Compound & Case & Functional & Remark & Interlayer binding energy (per interface) [meV/Å²] \\
\hline
5-layer MoS2 stack with AbA CaC AbA BcB CbC stacking & registry given bottom first, anions in caps & rev-vdW-DF2 & not checked against measurements; this method probably binds layers somewhat too strongly & 22.69 \\